crystal	symmetry	system	functional	remark	result
monoclinic Bi2Sr4O9	P2_1/c	Bi_Sr, site 4e at 0.16 0.0 0.67	r2SCAN with HSE06 band edges	further charges may be stable	(3+/+) level's depth below the conduction band minimum 0.71 eV
monoclinic Nb2Ca4O9	P2_1/c	Cl_O, site 4e at 0.17 0.17 0.55	r2SCAN with HSE06 band edges	further charges may be stable	(+/0) level's depth below the conduction band minimum 0.56 eV